Calculated properties

crystal	symmetry	method	absorption of a small sphere in water (400 to 700 nm) [μm²/μm³]	absorption of a small sphere in water (700 to 1350 nm) [μm²/μm³]
RhMg2Ca	Cmcm	r2SCAN meta-GGA	23	5.8
Ca2Pd7Al12	P-6	r2SCAN meta-GGA	18	4.6
Y6Si2Se3S	C2/m	r2SCAN meta-GGA	18	13
Ta2TeSe2	C2/m	r2SCAN+rVV10	11	5.1
NiGa2Al6	P-62m	r2SCAN meta-GGA	6.3	2.3
CeB2C	R-3m	r2SCAN meta-GGA	17	5.6
Ga2Ir2AcLi	P-3m1	r2SCAN meta-GGA	17	4.5
Pd2Mg5Ba	Immm	r2SCAN meta-GGA	34	3.0
RuCoYB2	I-4m2	r2SCAN meta-GGA	17	7.1
Cu8Mg3Y	R3m	r2SCAN meta-GGA	23	3.0
Pd15CuZn4	P4/mmm	r2SCAN meta-GGA	18	4.3
SnZn2AuCa	I4mm	r2SCAN meta-GGA	16	7.8
Zn2Pd3Hf2	C2/m	r2SCAN meta-GGA	21	5.7
Al3Mn4Ti	P4/mmm	r2SCAN meta-GGA	16	6.7
CuZr2As	P21/m	r2SCAN meta-GGA	13	7.4
Mg6AgAu	P-6m2	r2SCAN meta-GGA	12	2.2
Zr4Sc5N10	C2/m	r2SCAN meta-GGA	7.4	8.9
AlFePt2	P4/mmm	r2SCAN meta-GGA	16	3.7
Sn7Zn2Ba3	Cmmm	r2SCAN meta-GGA	18	4.4
Pt3MgSc2	P4/mmm	r2SCAN meta-GGA	32	4.7
Zn7Pt3Pd	Cmcm	r2SCAN meta-GGA	22	5.5
SnSb2Te4	Cmcm	r2SCAN+rVV10	9.5	2.0
Zn12RuMg6	R-3	r2SCAN meta-GGA	11	2.7
Ca3MgRh	C2/m	r2SCAN meta-GGA	41	6.9